Computed values

We ran r2SCAN+rVV10 on the reaction N2H4 → NHNH2* + H* (dissociative adsorption) on O(2×1)/W(110) (θ = 0.50 ML, threefold hollow) (1.13 nm² cell) and found that its QTAIM (Bader) charge of the reacting W atom at the transition state is 0.35 e, its QTAIM (Bader) charge of the reacting O atom at the transition state is -1.19 e, its QTAIM (Bader) charge of the reacting N atom at the transition state is -0.86 e and its QTAIM (Bader) charge of the reacting H atom at the transition state is 0.58 e.